Simulation summary

crystal; symmetry; case; method; surface energy [J/m²]
(10-10)-oriented Cu₄Hf₃Si₂ surface; P-62m; film thickness 16.2 Å; DFT (PBEsol); 2.5